Calculated properties

| formula | case | functional | remark | result |
|---|---|---|---|---|
| perovskite SrTiO3 with 4 Ba for Sr in 8 formula units | one quasi-random cell, (110) film at +2% biaxial strain, space group Cc, pseudocubic axes a ≤ b | r2SCAN+rVV10 | not checked against measurements; for one orientation of the dopants; omits the quantum motion that keeps real SrTiO3 non-polar; includes local shifts around the defects | mean polar off-centring of titanium along the a axis 0.094 Å; site-averaged Ti polar displacement δ$_b$ 0.094 Å; mean polar off-centring of titanium along the c axis 0.138 Å |
| SrTiO$_3$ perovskite | (001)-oriented film under -2% biaxial strain, space group I4cm, pseudocubic setting with a ≤ b | PBEsol | not checked against measurements; omits the quantum motion that keeps real SrTiO3 non-polar | mean polar off-centring of titanium along the a axis 0.000 Å; site-averaged Ti polar displacement δ$_b$ 0.000 Å; mean polar off-centring of titanium along the c axis 0.113 Å |
| rutile-type TiO$_2$ with 1 Ca on the Ti sublattice and 2 F on the O sublattice per 8-formula-unit cell | space group P1, lowest-energy configuration sampled, fully relaxed at zero pressure, a ≤ b in the parent rutile frame | r2SCAN+rVV10 | not checked against measurements; undoped rutile TiO2 comes out much too soft; includes local shifts around the defects | mean polar off-centring of titanium along the a axis 0.023 Å; site-averaged Ti polar displacement δ$_b$ 0.023 Å; mean polar off-centring of titanium along the c axis 0.069 Å; P$_{ion}$ (formal charges) 14.9 μC/cm2 |
| superlattice built from repeated rutile TiO$_2$/HfO$_2$ (100) bilayers | monoclinic Pc, 2:2 cation planes per period, zero-stress geometry, ideal rutile frame | LDA | not checked against measurements; undoped rutile TiO2 comes out much too soft | mean polar off-centring of titanium along the a axis 0.000 Å; site-averaged Ti polar displacement δ$_b$ 0.001 Å; mean polar off-centring of titanium along the c axis 0.189 Å |
| rutile-phase TiO$_2$ containing 2 Zn in place of Ti and 2 vacant O sites per 8 formula units | space group P1, lowest-energy configuration sampled, fully relaxed at zero pressure, a ≤ b in the parent rutile frame | PBEsol | not checked against measurements; the rutile cell is probably only metastable; undoped rutile TiO2 comes out much too soft; includes local shifts around the defects | mean polar off-centring of titanium along the a axis 0.003 Å; site-averaged Ti polar displacement δ$_b$ 0.117 Å; mean polar off-centring of titanium along the c axis 0.138 Å |
| Sc/Nb-substituted SrTiO$_3$ in the perovskite structure (1 Ti-site Sc and 1 Ti-site Nb per 4 f.u.) | most favorable arrangement found, cell and ions relaxed, space group P1, referred to pseudo-cubic axes a ≤ b ≤ c | PBEsol | not checked against measurements; functionals disagree on how polar it is; omits the quantum motion that keeps real SrTiO3 non-polar; includes local shifts around the defects | mean polar off-centring of titanium along the a axis 0.072 Å; site-averaged Ti polar displacement δ$_b$ 0.072 Å; mean polar off-centring of titanium along the c axis 0.012 Å |
| PbTiO$_3$ perovskite | (001)-oriented film under -3% biaxial strain, space group P4mm, pseudocubic setting with a ≤ b | r2SCAN+rVV10 | not checked against measurements; functionals give different forms of the perovskite cell | mean polar off-centring of titanium along the a axis 0.000 Å; site-averaged Ti polar displacement δ$_b$ 0.000 Å; mean polar off-centring of titanium along the c axis 0.367 Å |
| SrTiO$_3$-based perovskite alloy with 1 Ta on the Ti sublattice and 1 N on the O sublattice per 8 formula units | most favorable arrangement found, cell and ions relaxed, space group P1, referred to pseudo-cubic axes a ≤ b ≤ c | LDA | not checked against measurements; omits the quantum motion that keeps real SrTiO3 non-polar; includes local shifts around the defects | mean polar off-centring of titanium along the a axis 0.023 Å; site-averaged Ti polar displacement δ$_b$ 0.020 Å; mean polar off-centring of titanium along the c axis 0.039 Å |
| rutile TiO2 with 1 Mg for Ti and 1 interstitial Mg in 8 formula units | lowest arrangement found, stress-free, space group P1, the ideal rutile cell's axes a ≤ b | r2SCAN+rVV10 | not checked against measurements; undoped rutile TiO2 comes out much too soft; includes local shifts around the defects | mean polar off-centring of titanium along the a axis 0.057 Å; site-averaged Ti polar displacement δ$_b$ 0.057 Å; mean polar off-centring of titanium along the c axis 0.015 Å; P$_{ion}$ (formal charges) 9.3 μC/cm2 |
| CaTiO$_3$-based perovskite alloy with 4 La on the Ca sublattice and 4 Al on the Ti sublattice per 8 formula units | one SQS supercell relaxed to zero stress, P1 symmetry, pseudocubic a ≤ b ≤ c | PBEsol | not checked against measurements; the perovskite cell's tilts and polarity may come from its cation order; includes local shifts around the defects | mean polar off-centring of titanium along the a axis 0.000 Å; site-averaged Ti polar displacement δ$_b$ 0.025 Å; mean polar off-centring of titanium along the c axis 0.016 Å |
| rutile TiO$_2$ with 3 Ti replaced by Hf in a supercell of 8 formula units | one fully relaxed SQS cell, Imm2, axes of the ideal rutile cell, a ≤ b | PBEsol | not checked against measurements; undoped rutile TiO2 comes out much too soft; includes local shifts around the defects | mean polar off-centring of titanium along the a axis 0.098 Å; site-averaged Ti polar displacement δ$_b$ 0.098 Å; mean polar off-centring of titanium along the c axis 0.000 Å |
| rutile-phase TiO$_2$ containing 1 Al and 1 Ta in place of Ti atoms per 8 formula units | lowest-energy config. found, (110) film strained to match RuO$_2$, s.g. Cm, ideal rutile axes a ≤ b | PBEsol | not checked against measurements; for one orientation of the dopants; undoped rutile TiO2 comes out much too soft; includes local shifts around the defects | mean polar off-centring of titanium along the a axis 0.050 Å; site-averaged Ti polar displacement δ$_b$ 0.050 Å; mean polar off-centring of titanium along the c axis 0.074 Å |
| rutile cell of 8 TiO$_2$ formula units with 1 Ti replaced with Ca and 1 O atom removed | minimum-energy configuration among those examined, no residual stress, sp. gr. Cm, rutile parent-cell axes (a ≤ b) | r2SCAN+rVV10 | not checked against measurements; undoped rutile TiO2 comes out much too soft; includes local shifts around the defects | mean polar off-centring of titanium along the a axis 0.013 Å; site-averaged Ti polar displacement δ$_b$ 0.013 Å; mean polar off-centring of titanium along the c axis 0.005 Å; P$_{ion}$ (formal charges) 1.3 μC/cm2 |
| Dy-doped anatase TiO$_2$ with 2 Dy substituting for Ti and 1 oxygen vacancy per 8 formula units | lowest-energy configuration found, zero stress, space group P1, axes of the ideal anatase cell with a ≤ b | LDA | not checked against measurements; the anatase cell is probably only metastable; the anatase cell is partly reconstructed; an anion lies between two sites, so this means little; includes local shifts around the defects | mean polar off-centring of titanium along the a axis 0.047 Å; site-averaged Ti polar displacement δ$_b$ 0.011 Å; mean polar off-centring of titanium along the c axis 0.059 Å; P$_{ion}$ (formal charges) 12.9 μC/cm2 |
| rutile-phase TiO$_2$ containing 1 Ga and 1 Sb in place of Ti atoms per 8 formula units | lowest-energy atomic arrangement found, Imm2 after optimization at zero stress, referred to ideal rutile axes a ≤ b | PBEsol | not checked against measurements; undoped rutile TiO2 comes out much too soft; includes local shifts around the defects | mean polar off-centring of titanium along the a axis 0.000 Å; site-averaged Ti polar displacement δ$_b$ 0.000 Å; mean polar off-centring of titanium along the c axis 0.051 Å |
| rutile cell of 8 TiO$_2$ formula units with 2 Ti replaced with La and 1 O atom removed | lowest-energy config. found, (110) film strained to match SnO$_2$, s.g. P1, ideal rutile axes a ≤ b | LDA | not checked against measurements; the rutile cell is probably only metastable; the rutile cell is partly reconstructed; functionals disagree on how polar it is; for one orientation of the dopants; undoped rutile TiO2 comes out much too soft; includes local shifts around the defects | mean polar off-centring of titanium along the a axis 0.025 Å; site-averaged Ti polar displacement δ$_b$ 0.004 Å; mean polar off-centring of titanium along the c axis 0.065 Å; P$_{ion}$ (formal charges) 11.6 μC/cm2 |
| anatase TiO$_2$ co-doped with 1 Nd substituting for Ti and 1 interstitial H per 8 formula units | lowest-energy configuration found, zero stress, space group P1, axes of the ideal anatase cell with a ≤ b | LDA | not checked against measurements; includes local shifts around the defects | mean polar off-centring of titanium along the a axis 0.036 Å; site-averaged Ti polar displacement δ$_b$ 0.031 Å; mean polar off-centring of titanium along the c axis 0.056 Å |
| Ruddlesden-Popper Sr$_2$TiO$_4$ with 1 La_Sr + 1 Na_Sr in a supercell of 4 formula units | lowest arrangement found, stress-free, space group Cm, the ideal Ruddlesden-Popper cell's axes a ≤ b | LDA | not checked against measurements; includes local shifts around the defects | mean polar off-centring of titanium along the a axis 0.000 Å; site-averaged Ti polar displacement δ$_b$ 0.013 Å; mean polar off-centring of titanium along the c axis 0.051 Å |
| rutile TiO$_2$ | (100) film strained 50% of the way to the lattice of SnO2, space group Pnn2, the ideal rutile cell's axes | PBEsol | not checked against measurements; undoped rutile TiO2 comes out much too soft | mean polar off-centring of titanium along the a axis 0.000 Å; site-averaged Ti polar displacement δ$_b$ 0.000 Å; mean polar off-centring of titanium along the c axis 0.192 Å |
| rutile-phase TiO$_2$ containing 1 Zn and 2 Ta in place of Ti atoms per 8 formula units | lowest-energy atomic arrangement found, Imm2 after optimization at zero stress, referred to ideal rutile axes a ≤ b | PBEsol | not checked against measurements; functionals disagree on whether it's polar; undoped rutile TiO2 comes out much too soft; includes local shifts around the defects | mean polar off-centring of titanium along the a axis 0.033 Å; site-averaged Ti polar displacement δ$_b$ 0.033 Å; mean polar off-centring of titanium along the c axis 0.000 Å |
| perovskite SrTiO$_3$/SrSnO$_3$ (111) superlattice | 2 and 2 cation planes in turn, stress-free, space group Pc, pseudocubic axes a ≤ b ≤ c | PBEsol | not checked against measurements; omits the quantum motion that keeps real SrTiO3 non-polar | mean polar off-centring of titanium along the a axis 0.005 Å; site-averaged Ti polar displacement δ$_b$ 0.001 Å; mean polar off-centring of titanium along the c axis 0.001 Å; P$_{ion}$ (formal charges) 0.7 μC/cm2 |
| rutile-type TiO$_2$ with 2 Al on the Ti sublattice and 2 F on the O sublattice per 8-formula-unit cell | minimum-energy configuration among those examined, no residual stress, sp. gr. Cm, rutile parent-cell axes (a ≤ b) | LDA | not checked against measurements; undoped rutile TiO2 comes out much too soft; includes local shifts around the defects | mean polar off-centring of titanium along the a axis 0.010 Å; site-averaged Ti polar displacement δ$_b$ 0.010 Å; mean polar off-centring of titanium along the c axis 0.040 Å; P$_{ion}$ (formal charges) 5.7 μC/cm2 |
| Ruddlesden-Popper form of Sr$_4$Ti$_3$O$_{10}$ | (001) film clamped to the lattice of SrMoO3, space group Aea2, the ideal Ruddlesden-Popper cell's axes a ≤ b | r2SCAN+rVV10 | not checked against measurements; its symmetry isn't settled | mean polar off-centring of titanium along the a axis 0.076 Å; site-averaged Ti polar displacement δ$_b$ 0.076 Å; mean polar off-centring of titanium along the c axis 0.000 Å |
| anatase cell of 12 TiO$_2$ units with Sc occupying 3 of the Ti sites and 1 of the interstitial sites | lowest-energy configuration found, zero stress, space group P1, axes of the ideal anatase cell with a ≤ b | LDA | not checked against measurements; includes local shifts around the defects | mean polar off-centring of titanium along the a axis 0.017 Å; site-averaged Ti polar displacement δ$_b$ 0.003 Å; mean polar off-centring of titanium along the c axis 0.005 Å |